Computed values

DFT (PBEsol) gives the band of the skeletal bend at CH bonded to two C and Ru (mixed with the antisymmetric Ru-C stretch of CH bonded to two C and Ru; the lower in wavenumber of 2 such; 2 modes per cell) at the reacting site before the step O-Ru(C5H5)* + HCOOH → O-Ru(O2CH)* + CpH (earlier: RuCp2 binds at O-H and loses Cp as CpH) on α-cristobalite SiO₂(101) with a single-silanol density of 4.9 nm⁻² (1.6 nm² cell) (remark: not checked against measurements) an IR intensity per cell from the dynamic dipole normal to the surface of 3.6 km/mol.